Simulation summary

HSE06 hybrid DFT run on rubidium copper palladium chloride (Rb₃Cu₂PdCl₉) in P3̄m1 finished: largest sphere-integrated Pd moment magnitude = 1.05 μB, largest sphere-integrated Cu moment magnitude = 0.54 μB
HSE06 hybrid DFT run on Ca₃SbO₆ in R3̄ finished: largest sphere-integrated O moment magnitude = 0.22 μB
HSE06 hybrid DFT run on iron protactinium oxide (Fe₂PaO₄) in C2/m finished: largest sphere-integrated Fe moment magnitude = 3.31 μB
HSE06 hybrid DFT run on K3Fe2Br8 in P-1 finished: largest sphere-integrated Fe moment magnitude = 4.04 μB, largest sphere-integrated Br moment magnitude = 0.17 μB